| Formula | Space group | Case | Functional | Remark | Result |
|---|---|---|---|---|---|
| 2H-molybdenum diselenide | P63/mmc | aluminum in an interstitial position | r2SCAN+rVV10 | this charge state isn't settled | Bader charge on Al for defect charge state q = +3 2.22 e |
| Al on Ti's site in a stack of amorphous HfO2 between TiN(001) electrodes | - | site in the electrode's interface layer (interface 1), CN(N) = 5, CN(O) = 1, 8.6×10¹³ cm⁻² | HSE06 hybrid DFT | one site in one model | Bader charge of the Al atom 2.54 e |
| α-AlF3(01-12) (CN = 5 site) | - | top Al atom (originally bonded to 5 F) carrying 1 Cl (the surface has 1 F fewer), 1.92 nm² slab cell | r2SCAN+rVV10 | a state may be metastable | Bader charge of the Al atom 2.62 e; outward relaxation of the Al atom 0.04 angstrom; shortest Al-surface bond distance, d_min 1.74 angstrom; N_b(Al–surface), remaining 4 |
| rutile titanium dioxide | - | aluminum in an interstitial position | r2SCAN meta-GGA | - | Bader charge on Al for defect charge state q = +3 2.59 e |
| pristine α-Al2O3(0001) | - | top Al atom (originally bonded to 3 O) carrying 3 Cl and 1 CO (the surface has 3 H on its O atoms), 1.37 nm² slab cell | r2SCAN+rVV10 | a state may be metastable | Bader charge of the Al atom 2.53 e; total Bader charge on the ligands -2.54 e; outward relaxation of the Al atom 2.16 angstrom; shortest Al-surface bond distance, d_min 1.83 angstrom; N_b(Al–surface), remaining 2 |
| PZT 50/50 | R3m | aluminum atom occupying a lead lattice site, site 3a, first coordination shell 9 × O, average site–O distance 2.77 Å | r2SCAN meta-GGA | - | Bader charge on Al for defect charge state q = +1 2.55 e |
| sinoite (disilicon dinitride oxide) | - | aluminum in an interstitial position | r2SCAN meta-GGA | - | Bader charge on Al for defect charge state q = +3 2.54 e; Bader charge on Al for defect charge state q = +2 1.80 e; Bader charge on Al for defect charge state q = +1 0.96 e; Bader charge on Al for defect charge state q = -2 2.54 e; Bader charge on Al for defect charge state q = -3 2.54 e |
| Al_Ti substitutional defect in the TiN(001)/m-ZrO2(010)/TiN(001) heterostructure | - | site in the electrode's interface layer (interface 1), CN(N) = 5, CN(O) = 1, 9.2×10¹³ cm⁻² | HSE06 hybrid DFT | one site in one model | Bader charge of the Al atom 2.54 e |
| zinc-blende ZnTe | - | aluminum in an interstitial position | r2SCAN+rVV10 | this charge state isn't settled | Bader charge on Al for defect charge state q = +3 2.06 e; Bader charge on Al for defect charge state q = -1 1.20 e |
| 2H-molybdenum ditelluride | - | aluminum atom occupying a molybdenum lattice site | r2SCAN+rVV10 | - | Bader charge on Al for defect charge state q = -1 1.99 e; Bader charge on Al for defect charge state q = -2 2.00 e |
| ferroelectric lithium tantalate | - | aluminum in an interstitial position | r2SCAN meta-GGA | the guest may have taken a host atom's site | Bader charge on Al for defect charge state q = +3 2.60 e |
| rutile GeO2 | P42/mnm | interstitial Al | r2SCAN meta-GGA | - | Bader charge on Al for defect charge state q = +3 2.59 e |